## HgSiF6 (space group R-3)
DD-r²SCANH with spin-orbit coupling results
offset of the lowest direct gap above the band gap computed with DD-r²SCANH: 0.23 eV

## Na2ZnSiSe4 (space group I-42m)
DD-r²SCANH with spin-orbit coupling results
offset of the lowest direct gap above the band gap computed with DD-r²SCANH: 0.00 eV

## BaCaMgWN4 (space group P21/c)
DD-r²SCANH with spin-orbit coupling results
offset of the lowest direct gap above the band gap computed with DD-r²SCANH: 0.05 eV

## BeSnP2 (space group Pna21)
DD-r²SCANH with spin-orbit coupling results
offset of the lowest direct gap above the band gap computed with DD-r²SCANH: 0.11 eV

## Al4Sb3As (space group P-43m)
DD-r²SCANH with spin-orbit coupling results
offset of the lowest direct gap above the band gap computed with DD-r²SCANH: 0.15 eV

## CuInTe2 (space group I-42d)
DD-r²SCANH with spin-orbit coupling results
offset of the lowest direct gap above the band gap computed with DD-r²SCANH: 0.00 eV

## hexagonal ZnIn2S4 (space group P-3m1)
DD-r²SCANH with spin-orbit coupling results
offset of the lowest direct gap above the band gap computed with DD-r²SCANH: 0.00 eV

## Mg2TaN3 (space group Cmc21)
DD-r²SCANH with spin-orbit coupling results
offset of the lowest direct gap above the band gap computed with DD-r²SCANH: 0.17 eV

## La2ThO4Te (space group P4/mmm)
DD-r²SCANH with spin-orbit coupling results
offset of the lowest direct gap above the band gap computed with DD-r²SCANH: 0.05 eV

## SbSiTe3 (space group R-3)
DD-r²SCANH with spin-orbit coupling results
offset of the lowest direct gap above the band gap computed with DD-r²SCANH: 0.00 eV

## GaGe2AsH2Cl2 (space group P3m1)
DD-r²SCANH with spin-orbit coupling results
offset of the lowest direct gap above the band gap computed with DD-r²SCANH: 0.00 eV

## Ga2Si2As2TeSe (space group P3m1)
DD-r²SCANH with spin-orbit coupling results
offset of the lowest direct gap above the band gap computed with DD-r²SCANH: 0.65 eV

## K2NaSbSe2S2 (space group Fmm2)
DD-r²SCANH with spin-orbit coupling results
offset of the lowest direct gap above the band gap computed with DD-r²SCANH: 0.00 eV

## Rb2TaNbO6 (space group I4mm)
DD-r²SCANH with spin-orbit coupling results
offset of the lowest direct gap above the band gap computed with DD-r²SCANH: 0.00 eV

## SrCN2 (space group Pnma)
DD-r²SCANH with spin-orbit coupling results
offset of the lowest direct gap above the band gap computed with DD-r²SCANH: 0.73 eV

## GaSiCN (space group P3m1)
DD-r²SCANH with spin-orbit coupling results
offset of the lowest direct gap above the band gap computed with DD-r²SCANH: 0.00 eV

## Ga2MoO6 (space group P42/mnm)
DD-r²SCANH with spin-orbit coupling results
offset of the lowest direct gap above the band gap computed with DD-r²SCANH: 0.00 eV

## AlSiPN4 (space group P21/m)
DD-r²SCANH results
offset of the lowest direct gap above the band gap computed with DD-r²SCANH: 0.45 eV

## GeS2 (space group P42/nmc)
DD-r²SCANH with spin-orbit coupling results
offset of the lowest direct gap above the band gap computed with DD-r²SCANH: 0.16 eV

## Zn4GeO6 (space group I-42d)
DD-r²SCANH with spin-orbit coupling results
offset of the lowest direct gap above the band gap computed with DD-r²SCANH: 0.00 eV

## zinc-blende AlP
DD-r²SCANH results
offset of the lowest direct gap above the band gap computed with DD-r²SCANH: 2.02 eV

## BiMgAlS4 (space group P4/nnc)
DD-r²SCANH with spin-orbit coupling results
offset of the lowest direct gap above the band gap computed with DD-r²SCANH: 0.14 eV

## Ba(BrO3)2 (space group Pa-3)
DD-r²SCANH with spin-orbit coupling results
offset of the lowest direct gap above the band gap computed with DD-r²SCANH: 0.00 eV

## 3C-SiC
DD-r²SCANH results
offset of the lowest direct gap above the band gap computed with DD-r²SCANH: 3.51 eV